Computed values

crystal & symmetry & case & functional & surface energy [J/m^2] \\
\hline
Ga$_{8}$Sb$_{3}$Se$_{8}$(0001) surface & P$\bar{3}$, #147 & - & r2SCAN+D4 & 0.09 \\
Pb$_{3}$CdRu$_{4}$O$_{14}$(12$\bar{3}$2) surface & R$\bar{3}$m, #166 & - & r²SCAN & 1.08 \\
eta-Nb$_{3}$Ni$_{2}$Si(100) surface & - & no spin & GGA-PBEsol & 2.84 \\
ScHf$_{7}$N$_{10}$(10$\bar{3}$) surface & P1, #1 & - & r²SCAN & 1.43 \\
Zn$_{15}$GeS$_{16}$(110) surface & I$\bar{4}$3m, #217 & - & r²SCAN & 0.39 \\
Y$_{4}$Hf$_{5}$N$_{10}$(10$\bar{3}$) surface & P2/m, #10 & - & LDA & 1.73 \\
CaCu5-type YCu5 & P6/mmm & (21-30) surface & r²SCAN & 1.60 \\
Cs$_{2}$K$_{2}$PdTe$_{2}$Cl$_{2}$(100) surface & Pbam, #55 & - & r2SCAN+rVV10 & 0.36 \\